DFT results

Formula	Symmetry	System	Theory	Remark	Result
LuHAt2	#194	P = 4 GPa	HSE06+D3	-	calculated band gap 2.96 eV
TiSr2GeO6	#225	-	DFT-PBEsol	without LO-TO splitting	highest zone-center phonon frequency 814 cm⁻¹
ordered Zr0.75Ti0.25O2	#215	biaxially strained by +0.8% in the (001) plane	AM05	-	calculated smallest direct gap 3.388 eV
Be4Pb2S3Se3	#156	-	DFT (LDA)	-	density of states within about 0.4 eV of the Fermi level 0.228 states/eV per atom
BiNaOTe	#129	-	MVS	-	hole mass (harmonic mean over directions) 0.591 m_e
GaAl5Ni2Ru4	#139	-	PET-OMat-S (machine-learned potential)	-	shear modulus (Hill average) 94.25 GPa; Young's modulus (Hill average) 240.4 GPa; highest zone-centre vibration of the computed cell 342.3 cm⁻¹; energy of mixing from Ru2NiAl3 and Ru2NiGa3 in the P4/mmm structure 3.865 meV/atom; Poisson's ratio (Hill average) 0.275; longitudinal speed of sound in a polycrystal 6.308 km/s
Cu4NbMg	#216	keeping the MgZrCu4 lattice	r2SCAN+SOC	-	calculated band gap 0.00 eV
Zr6In2N	Fm-3m	on the lattice of Ti6In2N	HISS	-	calculated band gap 0.00 eV
Mo2V5	#139	-	TPSS	-	calculated band gap 0.00 eV
Si2S3O	#5	biaxially strained by +3% in the (010) plane	HSE12s	-	calculated band gap 4.53 eV
magnesium molybdate	#63	-	DFT-r2SCAN	-	hole mass (harmonic mean over directions) 1.367 m_e
InMg3Ni2Rh2	#69	-	DFT-HSE06	-	lowest optical phonon at the zone centre (negative if imaginary) 85.23 cm⁻¹
YTi3	Cmcm	-	DFT-r2SCAN	-	calculated band gap 0.00 eV
Co2Mo	#227	-	DFT-PBEsol	-	volume 11.6 Å³ per atom
IrSn2	Fm-3m	-	vdW-DF-cx	-	density of states within about 0.2 eV of the Fermi level 0.451 states/eV per atom; mean Fermi velocity 7.444 10⁵ m/s
PdK2S2	#36	-	DFT-PBEsol	-	mean electron effective mass 0.74 electron masses
SnHfSSe3	#156	-	TASK	-	hole mass (harmonic mean over directions) 0.331 m_e
H2HgNCl	#51	+0.5% axial strain in the [010] direction	evGW@r2SCAN	-	calculated band gap 5.46 eV
Mg2Sn2PAs3	C2	-	MGGAC	-	hole mass (harmonic mean over directions) 0.331 m_e
Ba2F5	#72	-	DFT-PBEsol	without LO-TO splitting	highest zone-center phonon frequency 278 cm⁻¹
Pt5Ta	#65	-	DFT-PBEsol	-	volume 15.3 Å³ per atom
ScGaAl2N4	P3m1	-1% uniaxial strain along [0001]	DFT-r2SCAN	-	mean transverse strain 0.261 %
InY3N	#221	-	DFT-r2SCAN	-	Poisson's ratio (Hill average) 0.197; longitudinal speed of sound in a polycrystal 5.598 km/s; transverse speed of sound in a polycrystal 3.438 km/s; elastic Debye temperature 401.6 K
Zn6SeSTe4	I222	-2.4% biaxial strain in the (010) plane, other dimensions held	DFT-r2SCAN	-	energy relative to the unstrained cell 13.05 meV/atom; mean in-plane stress, positive in tension -3.903 GPa